First-principles data

initially bare ZrN(100), after adsorbing 7.2 Br per nm², 0.84 nm² cell by r²SCAN+rVV10 (remark: from a provisional projection) → bond-averaged Br-Zr ICOHP for added Br atoms with Zr coordination number 2 -2.68 eV, mean Br-Zr bond order (ICOBI) for added Br bonded to 2 Zr 0.51